First-principles data

crystal & case & theory & remark & infrared intensity (per cell, field normal to the surface) [km/mol] \\
\hline
Si(001)-(2×1):H surface (termination intact outside the sites involved) & band of the bend of SiH bonded to three Si (4 modes per cell) at the reacting site after the step Cl* + H* → HCl(g) (with one atom from each of two neighbouring top atoms that aren't dimerised (SiH-Cl and SiH-H); each site atom also has an outer H), slab model with a cell area of 2.4 nm² & PBEsol & not checked against measurements; the product may have lower forms & 0.3 \\
low-cristobalite SiO2(101) (single-silanol coverage: 4.9 nm⁻²) & band of the torsion of OH bonded to Si (mixed with the bend of HfH bonded to five C, N and O; the lower in wavenumber of 2 such; one mode per cell) at the reacting site after the step O-Hf(C5H5)(NMe2)2* → O-HfH(C5H5)(NMe2)* + MeN=CH2 (earlier: HfCp(NMe2)3 binds at O-H and loses NMe2 as HNMe2), slab model with a cell area of 1.6 nm² & rev-vdW-DF2 & not checked against measurements; the product may have lower forms; less sure, as it couples to atoms that were held & 15 \\